When trigonal BiCl₆CsSn in P312 is calculated with r2SCAN+rVV10, the avg. Bader charge (Cs) is 0.90 e, the avg. Bader charge (Bi) is 1.77 e, the avg. Bader charge (Sn) is 1.35 e and the avg. Bader charge (Cl) is -0.67 e.